Computed values

* CuAu-I ordered In0.5Ga0.5As [P-4m2], Ir substituting for Ga (Ir_{Ga}), an ordered alloy, in its lowest form at each charge: DD-r2SCAN (remark: the spin is unsure; not checked against measurements) lowest principal value of the elastic dipole (positive if it expands the crystal) (charge 0) -4.6 eV, middle principal value of the elastic dipole (positive if it expands the crystal) (charge 0) 0.3 eV, highest principal value of the elastic dipole (positive if it expands the crystal) (charge 0) 0.3 eV
* wurtzite GaN [P63mc], Ge on Ga's site next to Li on Ga's site, in its lowest form at each charge: HSE06 (remark: not checked against measurements) lowest principal value of the elastic dipole (positive if it expands the crystal) (charge -1, Fermi level at the valence band top) -1.4 eV, middle principal value of the elastic dipole (positive if it expands the crystal) (charge -1, Fermi level at the valence band top) -1.1 eV, highest principal value of the elastic dipole (positive if it expands the crystal) (charge -1, Fermi level at the valence band top) 0.6 eV
* 4H-silicon carbide [P63mc], Mg–Mg defect pair (Mg_{Si}–Mg_{Si}), in its lowest form at each charge: r2SCAN (remark: the spin is unsure; not checked against measurements) lowest principal value of the elastic dipole (positive if it expands the crystal) (charge 0) 16.8 eV, middle principal value of the elastic dipole (positive if it expands the crystal) (charge 0) 20.7 eV, highest principal value of the elastic dipole (positive if it expands the crystal) (charge 0) 25.1 eV
* diamond-cubic Ge [Fd-3m], Bi on Ge's site next to P on Ge's site, in its lowest form at each charge: HSE06 lowest principal value of the elastic dipole (positive if it expands the crystal) (charge 0) 2.6 eV, middle principal value of the elastic dipole (positive if it expands the crystal) (charge 0) 2.6 eV, highest principal value of the elastic dipole (positive if it expands the crystal) (charge 0) 9.8 eV
* alpha-Al2O3 [R-3c], F on O's site next to Ga on Al's site, in its lowest form at each charge: HSE06 (remark: not checked against measurements) lowest principal value of the elastic dipole (positive if it expands the crystal) (charge +1, Fermi level at the valence band top) 2.5 eV, middle principal value of the elastic dipole (positive if it expands the crystal) (charge +1, Fermi level at the valence band top) 6.5 eV, highest principal value of the elastic dipole (positive if it expands the crystal) (charge +1, Fermi level at the valence band top) 12.0 eV
* sinoite (disilicon dinitride oxide), vacancy–Al defect pair (V_{N}–Al_{Si}), in its lowest form at each charge: HSE06 (remark: not checked against measurements) lowest principal value of the elastic dipole (positive if it expands the crystal) (charge 0) -6.4 eV, middle principal value of the elastic dipole (positive if it expands the crystal) (charge 0) 0.4 eV, highest principal value of the elastic dipole (positive if it expands the crystal) (charge 0) 5.6 eV
* monoclinic ZrO2 [P21/c], Ge on Zr's site next to N on O's site, in its lowest form at each charge: DD-r2SCAN (remark: not checked against measurements) lowest principal value of the elastic dipole (positive if it expands the crystal) (charge +3, Fermi level at the valence band top) -3.6 eV, middle principal value of the elastic dipole (positive if it expands the crystal) (charge +3, Fermi level at the valence band top) 2.7 eV, highest principal value of the elastic dipole (positive if it expands the crystal) (charge +3, Fermi level at the valence band top) 6.1 eV
* wurtzite AlN [P63mc], Li on Al's site next to Zn on Al's site, in its lowest form at each charge: DD-r2SCAN (remark: the pair may not be bound; not checked against measurements) lowest principal value of the elastic dipole (positive if it expands the crystal) (charge -2, Fermi level at the valence band top) -4.2 eV, middle principal value of the elastic dipole (positive if it expands the crystal) (charge -2, Fermi level at the valence band top) 20.2 eV, highest principal value of the elastic dipole (positive if it expands the crystal) (charge -2, Fermi level at the valence band top) 20.4 eV
* diamond cubic Si [Fd-3m], S on Si's site next to a vacancy of Si, in its lowest form at each charge: HSE06 lowest principal value of the elastic dipole (positive if it expands the crystal) (charge +1, Fermi level at the valence band top) -24.0 eV, middle principal value of the elastic dipole (positive if it expands the crystal) (charge +1, Fermi level at the valence band top) -7.0 eV, highest principal value of the elastic dipole (positive if it expands the crystal) (charge +1, Fermi level at the valence band top) 2.4 eV
* cubic boron arsenide [F-43m], Be–As defect pair (Be_{B}–As_{B}), in its lowest form at each charge: r2SCAN (remark: not checked against measurements) lowest principal value of the elastic dipole (positive if it expands the crystal) (charge -1, Fermi level at the valence band top) 15.5 eV, middle principal value of the elastic dipole (positive if it expands the crystal) (charge -1, Fermi level at the valence band top) 22.8 eV, highest principal value of the elastic dipole (positive if it expands the crystal) (charge -1, Fermi level at the valence band top) 23.0 eV
* α-quartz SiO2 [P3221], Al on Si's site next to C on Si's site, in its lowest form at each charge: DD-r2SCAN (remark: not checked against measurements) lowest principal value of the elastic dipole (positive if it expands the crystal) (charge -1, Fermi level at the valence band top) -7.1 eV, middle principal value of the elastic dipole (positive if it expands the crystal) (charge -1, Fermi level at the valence band top) -5.2 eV, highest principal value of the elastic dipole (positive if it expands the crystal) (charge -1, Fermi level at the valence band top) 0.3 eV
* tetragonal hafnium silicate (HfSiO4) [I41/amd], P–N defect pair (P_{Si}–N_{O}), in its lowest form at each charge: DD-r2SCAN (remark: not checked against measurements) lowest principal value of the elastic dipole (positive if it expands the crystal) (charge 0) -4.3 eV, middle principal value of the elastic dipole (positive if it expands the crystal) (charge 0) 0.1 eV, highest principal value of the elastic dipole (positive if it expands the crystal) (charge 0) 0.3 eV
* wurtzite zinc oxide, interstitial Br atom (Br_{i}), in the lowest form on its migration path: HSE06 (remark: a rival form or path lies close; not checked against measurements) lowest principal value of the elastic dipole (positive if it expands the crystal) (charge -1, Fermi level at the valence band top) 21.4 eV, middle principal value of the elastic dipole (positive if it expands the crystal) (charge -1, Fermi level at the valence band top) 21.8 eV, highest principal value of the elastic dipole (positive if it expands the crystal) (charge -1, Fermi level at the valence band top) 25.0 eV
* monoclinic gallium oxide, Zn–Cl defect pair (Zn_{Ga}–Cl_{O}), in its lowest form at each charge: HSEsol (remark: not checked against measurements) lowest principal value of the elastic dipole (positive if it expands the crystal) (charge +2, Fermi level at the valence band top) 6.3 eV, middle principal value of the elastic dipole (positive if it expands the crystal) (charge +2, Fermi level at the valence band top) 18.2 eV, highest principal value of the elastic dipole (positive if it expands the crystal) (charge +2, Fermi level at the valence band top) 20.2 eV
* Cu2O [Pn-3m], Cl on O's site next to a vacancy of O, in its lowest form at each charge: DD-r2SCAN (remark: not checked against measurements) lowest principal value of the elastic dipole (positive if it expands the crystal) (charge +1, Fermi level at the valence band top) -0.1 eV, middle principal value of the elastic dipole (positive if it expands the crystal) (charge +1, Fermi level at the valence band top) 0.0 eV, highest principal value of the elastic dipole (positive if it expands the crystal) (charge +1, Fermi level at the valence band top) 0.8 eV
* ordered Hf0.5Zr0.5O2 [Pc], Sr–La defect pair (Sr_{Hf}–La_{Zr}), an ordered alloy, in its lowest form at each charge: r2SCAN (remark: the supercell may bias an open shell's anisotropy; not checked against measurements) lowest principal value of the elastic dipole (positive if it expands the crystal) (charge 0) 27.3 eV, middle principal value of the elastic dipole (positive if it expands the crystal) (charge 0) 40.9 eV, highest principal value of the elastic dipole (positive if it expands the crystal) (charge 0) 47.6 eV
* m-hafnium oxide, Ta–Sn defect pair (Ta_{Hf}–Sn_{Hf}), in its lowest form at each charge: r2SCAN (remark: not checked against measurements) lowest principal value of the elastic dipole (positive if it expands the crystal) (charge +1, Fermi level at the valence band top) -7.6 eV, middle principal value of the elastic dipole (positive if it expands the crystal) (charge +1, Fermi level at the valence band top) -4.8 eV, highest principal value of the elastic dipole (positive if it expands the crystal) (charge +1, Fermi level at the valence band top) 0.5 eV
* bixbyite yttrium oxide, interstitial Fe atom (Fe_{i}), in the lowest form on its migration path: PBEsol (remark: the supercell may bias an open shell's anisotropy; not checked against measurements) lowest principal value of the elastic dipole (positive if it expands the crystal) (charge +3, Fermi level at the valence band top) 12.0 eV, middle principal value of the elastic dipole (positive if it expands the crystal) (charge +3, Fermi level at the valence band top) 13.8 eV, highest principal value of the elastic dipole (positive if it expands the crystal) (charge +3, Fermi level at the valence band top) 16.8 eV
* rhombohedral lanthanum aluminate, vacancy–Mg defect pair (V_{O}–Mg_{Al}), in its lowest form at each charge: DD-r2SCAN (remark: rough, as the host's stress is far from linear; not checked against measurements) lowest principal value of the elastic dipole (positive if it expands the crystal) (charge -1, Fermi level at the valence band top) 2.1 eV, middle principal value of the elastic dipole (positive if it expands the crystal) (charge -1, Fermi level at the valence band top) 8.3 eV, highest principal value of the elastic dipole (positive if it expands the crystal) (charge -1, Fermi level at the valence band top) 8.9 eV
* zinc-blende GaAs [F-43m], C on As's site next to Si on Ga's site, in its lowest form at each charge: HSE06 lowest principal value of the elastic dipole (positive if it expands the crystal) (charge 0) -16.2 eV, middle principal value of the elastic dipole (positive if it expands the crystal) (charge 0) -14.7 eV, highest principal value of the elastic dipole (positive if it expands the crystal) (charge 0) -14.7 eV
* cubic boron nitride (BN) [F-43m], C–C defect pair (C_{N}–C_{N}), in its lowest form at each charge: DD-r2SCAN (remark: not checked against measurements) lowest principal value of the elastic dipole (positive if it expands the crystal) (charge +1, Fermi level at the valence band top) 1.9 eV, middle principal value of the elastic dipole (positive if it expands the crystal) (charge +1, Fermi level at the valence band top) 16.9 eV, highest principal value of the elastic dipole (positive if it expands the crystal) (charge +1, Fermi level at the valence band top) 18.3 eV
* beta-Si3N4 [P63/m], Si on N's site next to Ti on Si's site, in its lowest form at each charge: r2SCAN (remark: the spin is unsure; the supercell may bias an open shell's anisotropy; not checked against measurements) lowest principal value of the elastic dipole (positive if it expands the crystal) (charge +2, Fermi level at the valence band top) -1.2 eV, middle principal value of the elastic dipole (positive if it expands the crystal) (charge +2, Fermi level at the valence band top) 0.1 eV, highest principal value of the elastic dipole (positive if it expands the crystal) (charge +2, Fermi level at the valence band top) 16.1 eV